r²SCAN+rVV10 run on wurtzite GaN with 16.7% Sr and 16.7% Sn on the cation sublattice, zero pressure, one Ga32Sr8Sn8N48 SQS finished: ECN(Ga) = 3.8, mean bond distance of Ga to its bonded neighbours = 1.963 Å, ECN(Sr) = 4.1, mean bond distance of Sr to its bonded neighbours = 2.416 Å, ECN(Sn) = 4.0, mean bond distance of Sn to its bonded neighbours = 2.073 Å
r²SCAN+rVV10 run on GaN in the flat-layer P6_3/mmc-type hexagonal structure (planarity imposed), with Li on 12.5% and P on 12.5% of cation sites, zero pressure, one Ga36Li6P6N48 SQS finished: ECN(Ga) = 3.6, mean bond distance of Ga to its bonded neighbours = 1.937 Å, ECN(P) = 3.7, mean bond distance of P to its bonded neighbours = 1.686 Å, ECN(Li) = 3.9, mean bond distance of Li to its bonded neighbours = 2.031 Å
r²SCAN+rVV10 run on GaN in the flat-layer P6_3/mmc-type hexagonal structure (planarity imposed), with Ca on 25% and Ge on 25% of cation sites, zero pressure, one Ga24Ca12Ge12N48 SQS finished: ECN(Ga) = 3.7, mean bond distance of Ga to its bonded neighbours = 1.978 Å, ECN(Ca) = 4.7, mean bond distance of Ca to its bonded neighbours = 2.306 Å, ECN(Ge) = 3.9, mean bond distance of Ge to its bonded neighbours = 1.906 Å
r²SCAN+rVV10 run on lithium and hafnium co-doped zinc blende GaN, 12.5 at.% Li and 25 at.% Hf on the cation sublattice, zero pressure, one Ga30Hf12Li6N48 SQS finished: ECN(Ga) = 3.8, mean bond distance of Ga to its bonded neighbours = 1.952 Å, ECN(Li) = 3.7, mean bond distance of Li to its bonded neighbours = 2.054 Å, ECN(Hf) = 3.9, mean bond distance of Hf to its bonded neighbours = 2.040 Å
r²SCAN+rVV10 run on held-flat layered hexagonal GaN with As on the anion site at 4.17% occupancy, relaxed lattice, Ga48N46As2 simulation cell finished: ECN(Ga) = 3.2, mean bond distance of Ga to its bonded neighbours = 1.924 Å, ECN(N) = 3.2, mean bond distance of N to its bonded neighbours = 1.920 Å, ECN(As) = 4.8, mean bond distance of As to its bonded neighbours = 2.303 Å